Simulation summary

[AM05] HfCs₂Br₅I [I4mm], +2% uniaxial strain parallel to [110]: calculated Eg^dir = 2.692 eV
[sX-LDA] Sn₃ZrS₈ [R3̄m], same cell size and shape as ZrSn₃Se₈: calculated Eg^dir = 1.027 eV
[PBEsol] GaAg₂BS₄ [I4̄]: calculated Eg^dir = 1.732 eV
[LDA] AlIn₃P₃Sb [R3m]: calculated Eg^dir = 0.261 eV
[HSE06] Ga5As2Sb3 [Imm2], on the lattice of Al5As2Sb3: calculated Eg^dir = 0.510 eV
[SOGGA11] Al₂Ag₂SSe₃ [C2]: calculated Eg^dir = 1.724 eV
[PBE0-1/3+SOC] BiTeF [P6₃mc], -1% (0001) biaxial strain: calculated Eg^dir = 2.370 eV, energy relative to the unstrained structure = 1.458 meV/atom, direction-averaged in-plane stress σip (positive for tension) = -0.819 GPa
[HSE06] Al₃In₂Sb₅ [Imm2]: calculated Eg^dir = 1.404 eV
[mTASK] copper gallium sulfide [Cc]: calculated Eg^dir = 1.926 eV; vs lab value: CuGaS2 (chalcopyrite, I-42d): band gap 2.5 eV
[B1WC] V₂MgS₆ [C2/m]: calculated Eg^dir = 1.702 eV
[HSE06] Tl₂ICl [Amm2], (001) in-plane biaxial strain of +1%, no out-of-plane cell relaxation: calculated Eg^dir = 2.354 eV
[LDA] Hg₂Cd₂MgTe₅ [R3m] (remark: doubtful: the gap is so narrow that the bands may be crossed or inverted): calculated Eg^dir = 0.111 eV